DFT results

According to r2SCAN, SrPbTi2O6 (Amm2) has a net magnetic moment μ of 0.0 μ_B/atom.